crystal & space group & case & functional & remark & result \\
\hline
amorphous InGaZnO$_4$ slab bearing 6.9 OH per square nanometer of surface & - & loss peak (mostly the antisymmetric N-C stretch of CH2 bonded to C and N) in the infrared difference spectrum (after less before, reacting groups only, field normal to the surface, 20 cm-1 line width) of the step O-H* + O-SiH2(NEt2)* → (O)2SiH2* + HNEt2 (earlier: SiH2(NEt2)2 binds at O-H and loses NEt2 as HNEt2), 1.2 nm² cell & r²SCAN+rVV10 & not checked against measurements; one small patch, and a learned potential made the glass; the product may have lower forms & integrated IR intensity of a single line as high as the loss peak, per cell 16 km/mol \\
non-crystalline In–Ga–Zn oxide with [In]:[Ga]:[Zn] = 3:1:1 & - & In atom (bonded to 5 O at 2.07 to 2.57 Å), defect-free, quenched sample 7 & r²SCAN with semicore states & such values missed their lab check, which had only other elements; a learned potential made the glass & ¹¹⁵In C_Q 247 MHz \\
Al2Sc & Fd-3m & free-standing 0.46 nm diameter [110] nanowire, 5 atoms per repeat, as Al3Sc2 & DFT-r2SCAN & this method missed its lab check on elements' work functions; magnetic here, unlike the bulk, perhaps spuriously; counted from a Fermi level inside its gap & work function Φ 3.48 eV \\
amorphous Ga-Zn-O with Ga:Zn = 2:1 & - & Zn atom (bonded to 4 O; 3.64 Å from the defect) at an O vacancy holding one H (charge -1; as H on metal; the missing O was bonded to 3 Ga; nearest metals Ga at 1.6 Å, Ga at 1.7 Å, Ga at 2.2 Å, Zn at 3.3 Å and Ga at 3.5 Å) & LAK on r²SCAN geometries & such values missed their lab check; a learned potential made the glass; metals trap two of the electrons & ⁶⁷Zn quadrupole coupling constant (C_Q) -15.6 MHz \\
reaction Co(tmeda)Cl2(g) + 3 AlH(CH3)2(g) → CoAl(s) + 2 AlH(CH3)Cl(g) + 4 C2H4(g) + 2 HCN(g) + 11/2 H2(g) & - & tmeda: tetramethylethylenediamine & ωB97M(2) with measured sublimation enthalpies and rev-vdW-DF2's formation energy of the solid & the same calculation in ωB97M-V missed its lab check & reaction enthalpy ΔH at T = 298 K 3.88 eV \\
CoH(PF$_3$)$_3$* dissociation into CoH(PF$_3$)$_2$* and PF$_3$* on the Co/Si-terminated CoSi$_2$(110) surface & - & - & r²SCAN+rVV10//rev-vdW-DF2 & the same calculation in rev-vdW-DF2 missed its lab check & E$_{TS}$ − E$_{IS}$, with the adsorbed reactant as initial state 1.04 eV \\
ScF3(100) at its fivefold site & - & reaction Sc(NH2)2* + F* → Sc vacancy + ScF(NH2)2(g) at a top Sc atom (originally bonded to 5 F), 1.62 nm² cell & r²SCAN+rVV10 & not checked against measurements; includes a rearrangement of the surface; the vacancy's form may be peculiar to r2SCAN+rVV10 & energy change on desorption of the etch product 5.83 eV \\
amorphous In-Ga-Zn oxide (In:Ga:Zn = 1:3:6) & - & H atom (neighbours Zn at 1.69 Å (which has 3 O), Zn at 1.69 Å (3 O); nearest O at 2.63 and 2.71 Å) at an O vacancy holding one H (charge +1; as H on metal; the missing O was bonded to 1 Ga and 3 Zn; nearest metals Zn at 1.8 Å, Zn at 1.8 Å, Zn at 2.7 Å, Zn at 2.9 Å and Ga at 2.9 Å) & HSE06 on r²SCAN geometries & such values missed their lab check, which had only other elements; a learned potential made the glass; includes a lasting rearrangement of the glass & ²H quadrupole coupling constant C_Q 0.055 MHz; asymmetry parameter of the nuclear quadrupole interaction 0.60 \\
zirconium orthosilicate & I4$_1$/amd & hydrogen in an interstitial position neighboring a lanthanum-on-zirconium substitution, charge -1, spin 1/2, about C1 symmetry, nucleus: La with 8 O at 2.31 to 2.57 Å, part of the defect, 3.74 Å from the atom with the most spin & PBEsol on HSE06 geometries & this charge is never the stable one & Voronoi atomic spin population ρ 0.005 electrons \\
Cr impurity at the coincidence-matched Cu(111)/Ta(110) (bcc) heterointerface & - & one solute atom per 0.78 nm², matched at 14:10 surface cells, rotated by 10.2°, Ta strained by 3.1% and -2.7% & RPBE & the same calculation in r2SCAN missed its lab check; an idealized interface, with no sites tried inside the Ta; the conductor would break within itself first & free-surface minus interface segregation energy per solute atom (Rice-Wang, negative = embrittling), with the solute on the Cu fracture surface 0.34 eV \\
gaseous Ti(NHtBu)(OMe)3 & - & name: (tert-butylamido)trimethoxotitanium & ωB97X-D3(BJ) & - & θ$_{max}$(O–Ti–O) 112 ° \\
Si-Si bond cleavage in SiH$_2$(SiH$_3$)-SiH$_3$ (a cluster model of silicon) by HF$_2$⁻ in aqueous solution & - & 1 further explicit water, etchant at 1 mol/L, associative path & LC-ωPBE-D3(BJ)/SMD//B3LYP-D4 & this method missed its lab check; the change with temperature is unreliable; with so few waters the barrier may be far off & log10 k (Eyring, per bond, k in s⁻¹, 80 °C, 1 M etchant) -6.9 \\
H + Al(C$_2$H$_5$)$_3$ → H$_2$ + Al(C$_2$H$_4$)(C$_2$H$_5$)$_2$ (abstraction, gas phase) & - & - & transition-state theory with Eckart tunneling on PW6B95-D3(BJ)//ωB97X-D3(BJ) & - & base-10 logarithm of the limiting high-pressure rate constant k$_∞$ in cm³ molecule⁻¹ s⁻¹ at 100 °C -10.0; base-10 logarithm of the limiting high-pressure rate constant k$_∞$ in cm³ molecule⁻¹ s⁻¹ at 200 °C -10.2; base-10 logarithm of the limiting high-pressure rate constant k$_∞$ in cm³ molecule⁻¹ s⁻¹ at 300 °C -10.3; base-10 logarithm of the limiting high-pressure rate constant k$_∞$ in cm³ molecule⁻¹ s⁻¹ at 400 °C -10.3 \\
Ti(0001) (clean surface) & - & ordered monolayer of the phosphonic acid C12H27O3P (R-PO(OH)2 → RPO3H* + ½ H2, R = dodecyl) & optB88-vdW on rev-vdW-DF2 geometries & this kind of calculation missed its lab check; r2SCAN+rVV10's magnetism here may be an artefact; at one density or more, without spin, though the layer may be magnetic; at one density or more, a packing that reacted further is lower, so the layer may not last & coverage Γ of lowest E per molecule (tested at 3.37, 3.85 and 4.49) 4.49 molecules/nm² \\
magnesia & - & silver-on-magnesium substitution, charge -1, atom: Mg with 6 O at 1.95 to 2.12 Å, 4.3 Å from the defect & r²SCAN ΔSCF & such values missed their lab check, which had only other elements; the frozen core may make Mg's shifts 10 to 20% too large & change in magnesium 2p binding energy from its perfect-crystal value -0.68 eV; Mg 2p BE shift due to initial-state effects, relative to the perfect lattice -0.61 eV; screening contribution to the Mg 2p binding-energy shift with respect to the pristine crystal -0.07 eV \\
H-containing As vacancy near the interface of Al$_2$O$_3$ on an In-terminated InAs(001) surface & - & 2.0 Å into the InAs from interface 1, the upper cation-terminated (001) face of InAs against Al2O3 & DFT-HSE06 & one site in one model; includes a wider rearrangement of the stack; the defect moves or rebonds away from this site; its depth differs with its charge; not checked against measurements & ΔE(passivation) with H$_2$ molecules as the source or sink of atoms, for ε$_F$ at midgap in InAs (negative values exothermic) 0.72 eV \\
amorphous In-Zn oxide (In:Zn = 1:1) & - & O atom (bonded to 2 In and 1 Zn; to 3 In and 1 Zn without the defect; 2.91 Å from the defect) at an O vacancy holding two H (charge 0; as two H on metals; the missing O was bonded to 3 In; nearest metals In at 1.9 Å, In at 2.3 Å, In at 2.4 Å, Zn at 3.2 Å and Zn at 3.3 Å) & LAK on r²SCAN geometries & such values missed their lab check; a learned potential made the glass; includes a lasting rearrangement of the glass & C_Q (e²qQ/h) of ¹⁷O 1.37 MHz \\
otherwise H-terminated Si(110) & - & band of the Ge-Si stretch of SiH2 bonded to Cl and Ge (one mode per cell) at the reacting site after the step SiH2Cl2(g) → SiH2Cl* + Cl* (at two bonded surface atoms (bare Ge and bare Ge)), 1.3 nm² cell & DFT-PBEsol & the product may have lower forms & average length of the stretching bonds 2.393 Å \\
baddeleyite (zirconium oxide) & - & ruthenium-on-zirconium substitution, charge +2, spin 1, about C1 symmetry, nucleus: O with 1 Ru at 2.01 Å and 3 Zr at 2.21 to 2.34 Å, 2.01 Å from the atom with the most spin & PBEsol on HSE06 geometries & the ground state is unsure & isotropic part of the ¹⁷O hyperfine tensor -1.78 MHz; ¹⁷O anisotropic hfi parameter (A∥ − a)/2 3.77 MHz; nuclear quadrupole coupling constant of ¹⁷O -5.79 MHz; Voronoi atomic spin population ρ 0.071 electrons \\
O vacancy with added S near the amorphous HfO$_2$/amorphous In$_2$O$_3$ interface & - & 0.0 Å into the amorphous HfO2 from interface 1 & HISS & one site in one model; the glass itself may hold the carrier; the defect moves or rebonds away from this site; includes a wider rearrangement of the stack; an unsure charge correction; its depth differs with its charge; the same calculation in HSE06 missed its lab check & ε(+6/+4) − E$_{VBM}$, a-In$_2$O$_3$ 2.26 eV; ε(+4/0) − E$_{VBM}$, a-In$_2$O$_3$ 2.37 eV \\
rutile-type TiO$_2$ with 1 La and 1 Sb substituted on the Ti sublattice per 16-formula-unit cell & - & lowest arrangement found, stress-free, space group P1, the ideal rutile cell's axes a ≤ b & PBEsol on r²SCAN+rVV10 geometries & not checked against measurements; the rutile cell is partly reconstructed; the rutile cell can't hold a distortion that may lower it & site-averaged aa component of the La Born effective charge tensor 4.44 e; site-averaged b-axis Born effective charge of lanthanum 4.42 e; Born effective charge along c averaged over all La ions 5.39 e; site-averaged aa component of the O Born effective charge tensor -2.87 e; site-averaged b-axis Born effective charge of oxygen -2.90 e; Born effective charge along c averaged over all O ions -3.40 e \\
amorphous In-Ga-Zn oxide (In:Ga:Zn = 2:1:1) & - & O atom (bonded to 3 In; 3.58 Å from the defect) at an O vacancy with one H 3.7 Å away (charge -1; as H on metal; the missing O was bonded to 1 In, 1 Ga and 1 Zn; the metals nearest to the vacant site are In at 2.2 Å, In at 2.6 Å, Ga at 3.3 Å, Zn at 3.6 Å and Ga at 3.8 Å) & LAK on r²SCAN geometries & such values missed their lab check; a learned potential made the glass; it may ionize in a larger cell; metals trap two of the electrons, and in HSE06 such forms are almost never as stable as charge +1; includes a lasting rearrangement of the glass & C_Q (e²qQ/h) of ¹⁷O 5.58 MHz \\
gas-phase abstraction Rh(MeCp)(chd) + CH3 → Rh(cyclo[CH2CHCHCHCHCH])(MeCp) + CH4 & - & chd: 1,3-cyclohexadiene & transition-state theory with Eckart tunneling on PW6B95-D3(BJ)//ωB97X-D3(BJ) & not checked against measurements & base-10 logarithm of the limiting high-pressure rate constant k$_∞$ in cm³ molecule⁻¹ s⁻¹ at 100 °C -15.6; base-10 logarithm of the limiting high-pressure rate constant k$_∞$ in cm³ molecule⁻¹ s⁻¹ at 200 °C -15.2; base-10 logarithm of the limiting high-pressure rate constant k$_∞$ in cm³ molecule⁻¹ s⁻¹ at 300 °C -14.8; base-10 logarithm of the limiting high-pressure rate constant k$_∞$ in cm³ molecule⁻¹ s⁻¹ at 400 °C -14.5 \\
gaseous W((CH3)3CNH)((CH3)3CN)(N(CH3)2)2(OH) & - & - & ωB97X-D3(BJ) & - & electric dipole magnitude 2.30 D \\